Computed values

Task: estimate the r2SCAN+rVV10 result for Ag<sub>4</sub>IBr<sub>3</sub> (space group Pmn2<sub>1</sub>).
Answer: minimum silver–bromine bond distance d<sub>min</sub> 2.67 Å and minimum silver–iodine bond distance d<sub>min</sub> 2.78 Å

Q: What does r2SCAN shifted to the HSE06 gap give for CaCu<sub>2</sub>S<sub>2</sub> (space group Pnma)?
A: The long-wavelength limit of the optical refractive index n<sub>∞</sub> is 2.72, the high-frequency relative permittivity is 7.41, the refractive index at 589 nm is 3.08, the static electronic birefringence is 0.104, the birefringence (λ = 589 nm) is 0.068 and the threshold energy for direct absorption of 1 per micrometer is 2.03 eV.

Q: What does r2SCAN meta-GGA give for iridium-193 Mössbauer spectra of AgCuIrF<sub>6</sub> (space group P4<sub>2</sub>nm)?
A: The Ir Mössbauer isomer shift with respect to iridium metal is -3.00 mm/s.

Task: estimate the r2SCAN meta-GGA result for RbAl(SeO4)2 (space group P-3m1).
Answer: m<sub>h</sub>* (ab plane) 2.8 m0 and c-axis hole mass m<sub>h</sub>,c 4.5 m0